First-principles data

triclinic CsSe3 in P-1, triclinic (+0.8% [001] uniaxial strain) was studied in r2SCAN meta-GGA, where its d_max from Se to its first coordination shell equals 2.389 Å.
Within r2SCAN+rVV10, monoclinic Pb2Sn6Se7S in Cm, monoclinic ((010) biaxial strain, ε = +1%) is found to have a d_max from Se to its first coordination shell of 3.235 Å and a (010) out-of-plane strain of -0.548 %.
monoclinic Hf3Ti2S5Se5 in Cm, monoclinic ((010) biaxial strain, ε = -1%) was studied in r2SCAN+D3(BJ), where its d_max from Se to its first coordination shell equals 2.693 Å and its (010) out-of-plane strain equals 0.263 %.
β-gallium(III) selenide in Cc, monoclinic (+1% [001] uniaxial strain) was studied in r2SCAN meta-GGA, where its d_max from Se to its first coordination shell equals 2.470 Å and its average strain perpendicular to the loading direction equals -0.236 %.
Pb6CdSnSe8 in P2/m (-0.5% uniaxial strain along [100]) was studied in HSE06 hybrid DFT, where its d_max from Se to its first coordination shell equals 3.170 Å and its average strain perpendicular to the loading direction equals 0.160 %.
Within HSE06 hybrid DFT, In2AlGaSe6 in P1 (+2.25% uniaxial strain along [001]) is found to have a d_max from Se to its first coordination shell of 2.657 Å.
Mg2Pb5S5Se2 in Cm (-3% uniaxial strain along [010]) was studied in r2SCAN meta-GGA, where its d_max from Se to its first coordination shell equals 3.243 Å and its average strain perpendicular to the loading direction equals 0.899 %.
Within r2SCAN+D3(BJ), monoclinic Mo2ReS4Se2 in Cm, monoclinic ((001) biaxial strain, ε = -0.75%) is found to have a d_max from Se to its first coordination shell of 2.534 Å and a (001) out-of-plane strain of 0.258 %.
orthorhombic Zr3Se in Cmcm, orthorhombic (+1.5% [010] uniaxial strain) was studied in r2SCAN meta-GGA, where its d_max from Se to its first coordination shell equals 2.995 Å and its average strain perpendicular to the loading direction equals -0.399 %.
Within DFT (PBEsol), orthorhombic CsPrCdSe3 in Cmcm, orthorhombic is found to have a d_max from Se to its first coordination shell of 2.976 Å.
orthorhombic Ag3PSe4 in Pmn21, orthorhombic ((001) biaxial strain, ε = -3%) was studied in r2SCAN meta-GGA, where its d_max from Se to its first coordination shell equals 2.225 Å and its (001) out-of-plane strain equals 3.310 %.
Within DFT (PBEsol), MgZnPb4Sn2Se4S4 in Pm (at 4 GPa) is found to have a d_max from Se to its first coordination shell of 3.026 Å and a change in cell volume of -6.942 %.
Within HSE06+D3, triclinic C10H6Se2 in P-1, triclinic (0.5 GPa) is found to have a d_max from Se to its first coordination shell of 1.878 Å and a change in cell volume of -4.393 %.
monoclinic ZrTiSe2S2 in P2/m, monoclinic ((100) biaxial strain, ε = -0.75%) was studied in HSE06+D3, where its d_max from Se to its first coordination shell equals 2.654 Å and its (100) out-of-plane strain equals 0.330 %.
Within HSE06 hybrid DFT, monoclinic Cu2MnSiS3Se in Cm, monoclinic (5 GPa) is found to have a d_max from Se to its first coordination shell of 2.515 Å and a change in cell volume of -5.815 %.
Within HSE06 hybrid DFT, monoclinic BaAg2GeS3Se in P21, monoclinic ((100) biaxial strain, ε = -3%) is found to have a d_max from Se to its first coordination shell of 2.953 Å and a (100) out-of-plane strain of 4.748 %.